Computed values

Formula & System & Functional & Remark & Transition-state energy referenced to the vapor-phase reactant [eV] \\
\hline
the reaction Si3H8* → SiH3SiHSiH3* + H* on Si-terminated IrSi(011) (axes b < a < c) precovered with 2.5 CH2CHCH2 per nm² & 1.57 nm² cell & rev-vdW-DF2 & this method missed its lab check on clean surfaces' barriers; the layer rearranges into a higher form than its reference, and a lower one may exist & 0.39 \\